Computed values

Calculations on TiNb3CN3 [R3m] (-1.5% (10-10) biaxial strain) with DFT (r2SCAN) yield a density of electronic states g(E) within roughly 0.2 eV on either side of the Fermi level of 0.335 states/eV per atom, an energy difference ΔE with respect to the unstrained lattice of 9.044 meV per atom and an average in-plane stress (σxx + σyy)/2 (tensile > 0) of -8.899 GPa.
Calculations on AuScTe2 [I-42d] (on the lattice of AgScTe2) with DFT (r2SCAN) yield a computed band gap Eg of 1.16 eV.
Calculations on CeIrAl4Ga2 [P4/mmm] with DFT (r2SCAN) (remark: doubtful: a missing or small moment may come from starting with too little spin, or none) yield an enthalpy of formation of -0.70 eV per atom.
With DFT (PBEsol), we obtain for Li4Ge2S5O [Cm] a harmonic mean of the directional hole effective masses of 0.885 m_0.
Calculations on TiMoCo3Pt3 [P-4m2] (-2.25% biaxial strain in (001), no Poisson relaxation) with DFT (PBEsol) yield a mean nearest-neighbour distance of 2.575 Å, a minimum first-shell coordination distance d_min of Pt of 2.566 Å and a longest center-to-vertex distance in the Pt coordination polyhedron of 2.701 Å.
With rVV10, we obtain for C6HBr2N3O6 [C2] (remark: without LO-TO splitting) a highest optical phonon frequency at Γ of 3133 cm⁻¹.
Calculations on zinc selenate [I41/a] (same cell size and shape as ZnMoO4) with DFT (r2SCAN) yield an effective mass of electrons of 0.28 m_0.
Calculations on WCu7 [Fm-3m] with mBEEF yield an average volume per atom of 12.1 Å^3/atom.